{"compound": "α-quartz germania", "space_group": "No. 152", "system": "hydrogen at an interstitial site paired with hafnium at the germanium position, charge 0, spin 1/2, about C1 symmetry, nucleus: Ge with 4 O at 1.76 to 2.18 Å, with the most spin", "method": "r2SCAN on HSE06 geometries", "remark": "this charge is never the stable one", "quadrupole coupling eQVzz/h of ⁷³Ge [MHz]": 24.4, "net spin on the atom (in its Voronoi cell) [electrons]": 0.412}
{"compound": "α-gallium nitride", "system": "lithium at the gallium position paired with germanium at the gallium position, charge +1, spin 1, about C1 symmetry, nucleus: Ge with 4 N at 1.83 to 1.90 Å, part of the defect, 3.87 Å from the atom with the most spin", "method": "PBEsol on HSE06 geometries", "quadrupole coupling eQVzz/h of ⁷³Ge [MHz]": 21.0, "net spin on the atom (in its Voronoi cell) [electrons]": 0.000}
{"compound": "2H-aluminum nitride", "system": "sulfur at the nitrogen position paired with germanium at the aluminum position, charge +1, spin 1/2, about Cs symmetry, nucleus: Ge with 3 N at 1.90 to 1.91 Å and 1 S at 2.34 Å, part of the defect and with the most spin", "method": "HSE06 hybrid DFT", "remark": "this charge is never the stable one", "quadrupole coupling eQVzz/h of ⁷³Ge [MHz]": 7.35, "field-gradient asymmetry η": 0.89, "net spin on the atom (in its Voronoi cell) [electrons]": 0.345, "net s spin on the atom (in its PAW sphere) [electrons]": 0.085, "net p spin on the atom (in its PAW sphere) [electrons]": 0.121, "net d spin on the atom (in its PAW sphere) [electrons]": 0.027}